DFT results

MoTe2, sheet, -0.5% biaxial strain in its plane; PBE+SOC; calculated E_g 1.10 eV
rhombohedral Nb2TiHf2N5 (space group R3m); GGA-PBEsol; V/N 10.6 A^3/atom
trigonal ZnCd2Te3 (space group P3m1), ordered, space group P3m1, 33% unlike pairs; GGA-PBE; V/N 34.0 A^3/atom
WSSe, atomically thin sheet, isotropic in-plane strain of -1.5%; GGA-PBEsol; lowest optical phonon frequency at Γ (imaginary shown as negative) 203.4 1/cm